## tetragonal AgKSe [P4/nmm]
r2SCAN+SOC results
remark: The undoped crystal's own electrons and holes change the coefficient by 10 μV/K or more up to 10¹⁸ per cm³ at 900 K, and the second set's often at heavier doping and lower temperature too. Those values hang on the gap, and on giving electrons and holes the same relaxation time. r2SCAN usually makes a gap too narrow. HSE06 gives these bands a gap of 1.34 eV
undoped Seebeck coefficient at 600 K in the density-of-states scattering model: -750 μV/K
undoped Seebeck coefficient at 900 K in the density-of-states scattering model: -500 μV/K